Simulation summary

formula  space group  system  theory  remark  result
rutile titanium(IV) oxide  P42/mnm, no. 136  vacancy–vacancy defect pair (V_Ti–V_O), charge -2, atom: O with 3 Ti at 1.77 to 2.05 Å, 4.0 Å from the defect  HSE06 ΔSCF on r2SCAN geometries  such values missed their lab check  core-level O 1s binding-energy shift (relative to the perfect crystal) 0.60 eV
surface reaction CH2CCCH_ads → CH2CC_ads + CH_ads over Rh(211)  -  -  rev-vdW-DF2  not checked against measurements  reaction energy (each species adsorbed separately) -0.57 eV
gas-phase ligand exchange between SnCl4 and Zn(C2H5)2 to form Sn(C2H5)Cl3 and Zn(C2H5)Cl  -  -  ωB97X-D3(BJ)  -  Sn-Cl distance (reacting bond in the first reactant) 2.28 Å; Sn-Cl Mayer bond order (reacting bond in the first reactant) 1.04; Hirshfeld charge on the Sn in the first reactant 0.56 e; Zn-C distance (reacting bond in the second reactant) 1.96 Å; Zn-C Mayer bond order (reacting bond in the second reactant) 0.97; Hirshfeld charge on the Zn in the second reactant 0.48 e
Ba3Pt4Al4  Cmcm, no. 63  geometry optimized at the r²SCAN level, axis convention b < a < c  HSE06 + Boltzmann transport with a constant mean free path  the same calculation in r2SCAN missed its lab check  ordinary weak-field Hall coefficient at 295 K (negative if electron-like) (field along a) -5.66 ×10⁻¹⁰ m³/C; ordinary weak-field Hall coefficient at 295 K (negative if electron-like) (field along b) -7.76 ×10⁻¹⁰ m³/C; ordinary weak-field Hall coefficient at 295 K (negative if electron-like) (field along c) 2.42 ×10⁻¹⁰ m³/C; ordinary weak-field Hall coefficient at 295 K (negative if electron-like) (averaged over directions) -3.67 ×10⁻¹⁰ m³/C
nitrided SiO2 on the polar faces of 4H-SiC  -  Si atom (bonded to 2 O at 1.56 to 1.61 Å, 1 H at 1.65 Å and 1 N at 1.66 Å; 3.0 Å from the defect's centre; 1.4 Å into the amorphous SiO2 from the interface at the Si face (0001) of 4H-SiC) at an O vacancy (charge +2; 2.0 Å into the amorphous SiO2 from the interface at the Si face (0001) of 4H-SiC) in a stack  r2SCAN ΔSCF on HSE06 geometries  atoms' shifts narrowly missed their lab check; one small model of the interface; atoms move off their sites; the frozen core made Si's shifts 12% too large in test molecules  core-level Si 2p binding-energy shift (relative to the same atom without the defect) 0.81 eV
otherwise clean GaN(11-20)  -  reaction H2O(g) + CH3* → OH* + CH4(g) (exchange with a surface group; the molecule's H atom bonds to the surface group's C atom, and the rest of the molecule stays on the surface) at a surface Ga atom, with H bound to one N next to the site, in a cell of 1.14 nm²  HSE06-D3(BJ)//r2SCAN+rVV10  its k-points omit Γ, so the gap may be too wide; the saddle covers only part of the step  calculated gap of the thin slab with its surface states (at the transition state) 3.47 eV
polar orthorhombic (Pca21) HfO2 with Ca on 3.12% of the cation sites and compensating vacancies on 1.56% of the O sites  -  (001) film at +2% biaxial strain, one quasi-random Hf31CaO63 cell, uniform polarization reversal with oxygen crossing the cation planes, through Pbcm  r2SCAN+rVV10  -  volume per cation site (at the transition state) 33.11 Å³; calculated band gap (at the transition state) 3.51 eV
monoclinic HfO2(001) slab confined between the (001) faces of two Ti3AlC electrodes  -  Hf atom (bonded to 5 O at 2.03 to 2.35 Å and 1 Al at 3.03 Å; bonded to the added O; 2.6 Å into the monoclinic HfO2(001) from the electrode's outer plane) at interstitial O (2.1 Å into the monoclinic HfO2(001) from the electrode's outer plane) in a stack  PBEsol ΔSCF on r2SCAN geometries  atoms' shifts narrowly missed their lab check; one small model of the interface; includes a wider rearrangement of the stack; the stack's own moments are left out; a final state screened by an electron from the metal, up to 1 eV under the poorly screened one; the oxide's binding energies are probably too high  difference of the Hf 4f binding energy from that of gaseous HfF4 (the solid's counted from the Fermi level, and the gas's from the vacuum level) -8.78 eV